* CsAsH2 (Amm2), gap: HSE06, wavelength: 589, thickness: 500: r²SCAN+rVV10 with independent particles and HSE06's gap, where absorption reaches 1 per μm (remark: by direct transitions alone, 1.10 eV above the indirect gap) optical absorption edge taken at α = 1 μm⁻¹ 3.29 eV
* K2 S6 Sn3 (#12): r²SCAN+rVV10 with independent particles and HSE06's gap, where absorption reaches 1 per μm (remark: by direct transitions alone, 0.26 eV above the indirect gap) optical absorption edge taken at α = 1 μm⁻¹ 1.53 eV
* As12 Re1 Sn2 Tc5 (#36), gap: HSE06, wavelength: 2000, thickness: 500: r²SCAN+rVV10 with independent particles and HSE06's gap, where absorption reaches 1 per μm (remark: by direct transitions alone, 0.22 eV above the indirect gap) optical absorption edge taken at α = 1 μm⁻¹ 1.28 eV
* As1 Cu1 Na2 (#63), gap: HSE06, wavelength: 589, thickness: 500: r²SCAN+rVV10 with independent particles and HSE06's gap, where absorption reaches 1 per μm (remark: by direct transitions alone, 0.34 eV above the indirect gap) optical absorption edge taken at α = 1 μm⁻¹ 1.62 eV
* Be2 Ca1 P2 (#164): r²SCAN with independent particles and HSE06's gap, where absorption reaches 1 per μm (remark: by direct transitions alone, 1.18 eV above the indirect gap) optical absorption edge taken at α = 1 μm⁻¹ 2.56 eV
* As4 Cd3 Li2 Si1 (#121): r²SCAN with independent particles and r²SCAN's gap, where absorption reaches 1 per μm optical absorption edge taken at α = 1 μm⁻¹ 0.88 eV
* In1 Te1 (#164): r²SCAN+rVV10 with independent particles and HSE06's gap, where absorption reaches 1 per μm optical absorption edge taken at α = 1 μm⁻¹ 1.04 eV
* O6 Sr2 Te1 Zr1 (#148): r²SCAN with independent particles and HSE06's gap, where absorption reaches 1 per μm (remark: by direct transitions alone, 0.09 eV above the indirect gap) optical absorption edge taken at α = 1 μm⁻¹ 2.86 eV
* C1 Cu1 Na1 O3 (#11): r²SCAN+rVV10 with independent particles and HSE06's gap, where absorption reaches 1 per μm (remark: 0.48 eV above the gap) optical absorption edge taken at α = 1 μm⁻¹ 3.58 eV
* Cl4 Sr1 Tl2 (#139), gap: HSE06, wavelength: 589, thickness: 500: r²SCAN+rVV10 with independent particles and HSE06's gap, where absorption reaches 1 per μm (remark: by direct transitions alone, 0.45 eV above the indirect gap) optical absorption edge taken at α = 1 μm⁻¹ 4.60 eV
* K2 Sn1 Te5 (#140): r²SCAN+rVV10 with independent particles and HSE06's gap, where absorption reaches 1 per μm (remark: by direct transitions alone, 0.19 eV above the indirect gap) optical absorption edge taken at α = 1 μm⁻¹ 1.23 eV
* BaCuTeF (P4/nmm): r²SCAN+rVV10 with independent particles and HSE06's gap, where absorption reaches 1 per μm optical absorption edge taken at α = 1 μm⁻¹ 2.60 eV
* As6 O7 Si2 (#148): r²SCAN with independent particles and HSE06's gap, where absorption reaches 1 per μm (remark: by direct transitions alone, 0.18 eV above the indirect gap) optical absorption edge taken at α = 1 μm⁻¹ 3.44 eV
* Ba1 S3 Sb1 (#14), gap: G0W0, wavelength: 589, thickness: 500: r²SCAN with independent particles and G0W0's gap, where absorption reaches 1 per μm (remark: by direct transitions alone, 0.07 eV above the indirect gap) optical absorption edge taken at α = 1 μm⁻¹ 3.40 eV
* α-PbO2-type SnO2, gap: HSE06, wavelength: 589, thickness: 500: r²SCAN with independent particles and HSE06's gap, where absorption reaches 1 per μm optical absorption edge taken at α = 1 μm⁻¹ 3.28 eV
* Cl1 F2 Si1 (#2): r²SCAN+rVV10 with independent particles and HSE06's gap, where absorption reaches 1 per μm (remark: by direct transitions alone, 0.02 eV above the indirect gap) optical absorption edge taken at α = 1 μm⁻¹ 2.91 eV
* I4 K2 Sn1 (#12), gap: HSE06, wavelength: 589, thickness: 500: r²SCAN with independent particles and HSE06's gap, where absorption reaches 1 per μm optical absorption edge taken at α = 1 μm⁻¹ 2.68 eV
* BaTi(AsO4)2 (C2/m): r²SCAN with independent particles and HSE06's gap, where absorption reaches 1 per μm (remark: 0.46 eV above the gap) optical absorption edge taken at α = 1 μm⁻¹ 4.81 eV
* ordered Cd0.5Zn0.5Se (#160): r²SCAN+rVV10 with independent particles and r²SCAN+rVV10's gap, where absorption reaches 1 per μm optical absorption edge taken at α = 1 μm⁻¹ 1.30 eV
* Hf1 Si1 Te4 (#12): r²SCAN+rVV10 with independent particles and r²SCAN+rVV10's gap, where absorption reaches 1 per μm (remark: by direct transitions alone, 0.23 eV above the indirect gap) optical absorption edge taken at α = 1 μm⁻¹ 0.69 eV
* K2 Na1 O4 P1 (#82), gap: HSE06, wavelength: 589, thickness: 500: r²SCAN+rVV10 with independent particles and HSE06's gap, where absorption reaches 1 per μm (remark: by direct transitions alone, 1.25 eV above the indirect gap) optical absorption edge taken at α = 1 μm⁻¹ 7.28 eV
* Ca1 I1 Li1 Te1 (#123): r²SCAN+rVV10 with independent particles and HSE06's gap, where absorption reaches 1 per μm optical absorption edge taken at α = 1 μm⁻¹ 3.01 eV
* Ga1 In1 O7 Zn4 (#194): r²SCAN+rVV10 with independent particles and HSE06's gap, where absorption reaches 1 per μm optical absorption edge taken at α = 1 μm⁻¹ 2.87 eV
* Al1 Mg4 Na1 P4 (#12): r²SCAN with independent particles and HSE06's gap, where absorption reaches 1 per μm (remark: by direct transitions alone, 1.02 eV above the indirect gap) optical absorption edge taken at α = 1 μm⁻¹ 2.54 eV
* Cs2PdCl4 (P4/mmm): r²SCAN+rVV10 with independent particles and HSE06's gap, where absorption reaches 1 per μm optical absorption edge taken at α = 1 μm⁻¹ 4.51 eV
* KB5C (Pnma): r²SCAN+rVV10 with independent particles and HSE06's gap, where absorption reaches 1 per μm (remark: 1.48 eV above the gap) optical absorption edge taken at α = 1 μm⁻¹ 3.35 eV
* Hg2 Mo2 O7 (#2): r²SCAN with independent particles and HSE06's gap, where absorption reaches 1 per μm (remark: by direct transitions alone, 0.21 eV above the indirect gap) optical absorption edge taken at α = 1 μm⁻¹ 3.69 eV
* Li1 P1 Sr1 (#129): r²SCAN+rVV10 with independent particles and HSE06's gap, where absorption reaches 1 per μm optical absorption edge taken at α = 1 μm⁻¹ 1.51 eV
* LiAgGe2Te3 (Cm), gap: HSE06, wavelength: 589, thickness: 500: r²SCAN with independent particles and HSE06's gap, where absorption reaches 1 per μm (remark: by direct transitions alone, 0.10 eV above the indirect gap) optical absorption edge taken at α = 1 μm⁻¹ 1.20 eV
* K2 O4 Sr1 Zn2 (#12): r²SCAN with independent particles and HSE06's gap, where absorption reaches 1 per μm (remark: by direct transitions alone, 0.08 eV above the indirect gap) optical absorption edge taken at α = 1 μm⁻¹ 3.60 eV
* Li1 O1 Zn1 (#166): an independent-particle absorption spectrum (r²SCAN, shifted to HSE06's gap) (remark: by direct transitions alone, 0.72 eV above the indirect gap) optical absorption edge taken at α = 1 μm⁻¹ 2.05 eV
* Ag3 As2 K3 (#166): an independent-particle absorption spectrum (r²SCAN, shifted to HSE06's gap) optical absorption edge taken at α = 1 μm⁻¹ 1.73 eV, IPA optical dielectric constant 7.67, spread of the absorption onset energy E_onset between polarisations 0.79 eV, calculated energy of the absorption threshold above the fundamental gap 0.01 eV